{"formula": "GeSiO4", "sg": "C2", "case": "neutral O vacancy (site 3 of 5), 36-atom cell, from the pure elements", "xc": "PBEsol", "defect formation energy [eV]": 3.83}
{"formula": "ordered Hf0.5Ti0.5C", "sg": "P4/mmm", "case": "O at the C position (O_C) (next to 2 Hf and 4 Ti), 1 out of 16", "xc": "PBEsol", "density of states within about 0.4 eV of the Fermi energy [states/eV per atom]": 0.200}
{"formula": "ordered MgS0.75Te0.25", "sg": "Amm2", "xc": "PBE0@PBE", "theoretical electronic band gap [eV]": 3.10}
{"formula": "(10-10)-oriented Al1 In1 O3 surface", "sg": "P63/mmc", "case": "5.6 Å thick film", "xc": "LDA", "valence band maximum below the vacuum level [eV]": 6.37}